Simulation summary

compound & space group & functional & result \\
\hline
Ag$_4$Se & P4/nmm, #129 & r²SCAN+rVV10 & density 9.21 g/cm³; energy above competing phases 16 meV/atom; cohesive energy 3.13 eV/atom; states at Fermi level 0.14 per eV per atom \\
ZnSrTeO$_5$ & C2/c, #15 & r²SCANh & computed least direct gap 3.51 eV; computed band gap with spin-orbit coupling 3.52 eV; density 5.56 g/cm³; energy above competing phases 4 meV/atom \\
PtCu$_2$PbO$_4$ & I4mm, #107 & r²SCAN+U & energy of formation -0.65 eV/atom \\
MoInMgO$_4$ & Imma, #74 & r²SCAN+U & density 5.80 g/cm³; energy above competing phases 13 meV/atom \\
MoLaN$_3$ & Cm, #8 & r2SCAN & density 6.70 g/cm³; energy above competing phases 14 meV/atom; cohesive energy 5.87 eV/atom \\
BaRh2O4 & Fd-3m & r2SCAN & volume 13.9 Å³/atom \\
RuCu$_2$Te$_3$ & Cm, #8 & r²SCAN+rVV10 & energy of formation -0.19 eV/atom \\
ZnNi$_5$ & P6$_3$/mcm, #193 & r2SCAN & net moment 0.45 μB/atom \\